2-atom Pd cluster on θ-TaN(0001) with a full layer of NH in the sites of the next N
functional: PBEsol
remark: an idealized termination; the same calculation in r2SCAN+rVV10 missed its lab check; reactions weren't searched for, so a lower one may exist
energy of a form that breaks surface bonds, relative to the lowest intact form: -0.84 eV